Simulation summary

Formula  Space group  Case  Theory  Remark  Result
MnPdOSe  Cm  -  DFT (LDA)  -  density of states within about 0.4 eV of the Fermi level 0.651 states/eV per atom; largest spin moment on one atom 2.617 μB
Au2In6Sn  P-3m1  P-3m1 order with 17% unlike pairs  LAK  doubtful  density of states within about 0.4 eV of the Fermi level 0.296 states/eV per atom
Fe5NiO8  R-3m  -  DFT-PBE  not the ground state; doubtful  density of states within about 0.4 eV of the Fermi level 1.063 states/eV per atom
W3MoSi8  C2/m  (001) in-plane biaxial strain of -1.5%  DFT-PBEsol  -  density of states within about 0.4 eV of the Fermi level 0.124 states/eV per atom; energy relative to the unstrained cell 10.74 meV/atom; mean in-plane stress, positive in tension -8.760 GPa
CrPt2CoO4  P-1  +1.6% biaxial strain in the (010) plane  DFT-PBEsol  -  density of states within about 0.4 eV of the Fermi level 0.298 states/eV per atom; largest spin moment on one atom 2.169 μB; mean in-plane stress, positive in tension 6.619 GPa
Ru6Ir  P-3m1  at a pressure of 6 GPa  DFT-r2SCAN  -  density of states within about 0.4 eV of the Fermi level 0.791 states/eV per atom
Pd4S5F3  Imm2  -  DFT-PBE  -  density of states within about 0.4 eV of the Fermi level 0.528 states/eV per atom
SrZn2  Cmmm  -  PBE+D3(BJ)  -  density of states within about 0.4 eV of the Fermi level 0.696 states/eV per atom